DFT results

Formula; Symmetry; Case; Method; Remark; Substitution energy [eV]
Na2MgAlF7; Imma; O substituting for F (next to 1 Al), 1 in 28; vdW-DF-cx; doubtful: it includes the strain energy of another functional's geometry; 4.09
monoclinic Hf3Ge3N8; C2, #5; aluminum at the germanium position (site 1 of 2), site fraction 1/6; WC; doubtful: it includes the strain energy of another functional's geometry; -1.49